Calculated properties

Compound & Case & Method & Remark & Result \\
\hline
InGaZnO4 in the amorphous phase & In atom (neighbours O at 2.08, 2.17, 2.18, 2.19 and 2.22 Å; nearest metal Zn at 2.92 Å; 2.35 Å from the defect) at an O vacancy (charge +1; the missing O was bonded to 2 In, 1 Ga and 1 Zn; nearest metals Ga at 1.7 Å, In at 2.4 Å, Zn at 2.6 Å, In at 2.8 Å and Zn at 3.2 Å) & r2SCAN & a learned potential made the glass; this form is never the stable one in HSE06 & net s spin on the atom (in its PAW sphere) 0.017 electrons; net p spin on the atom (in its PAW sphere) 0.015 electrons; net d spin on the atom (in its PAW sphere) 0.006 electrons \\
amorphous In-Ga-Zn oxide (In:Ga:Zn = 3:1:2) & O atom (neighbours Zn at 1.96 Å (which has 5 O), In at 2.19 Å (5 O), In at 2.22 Å (6 O), In at 2.41 Å (5 O); 2.69 Å from the defect) at interstitial H (charge 0; as H on metal; nearest metals In at 2.4 Å, Zn at 2.7 Å, Zn at 2.8 Å, Zn at 3.0 Å and In at 3.1 Å) & HSE06 on r²SCAN geometries & a learned potential made the glass; the structure isn't a minimum in HSE06; this form is never the stable one in HSE06 & net s spin on the atom (in its PAW sphere) 0.001 electrons; net p spin on the atom (in its PAW sphere) 0.045 electrons \\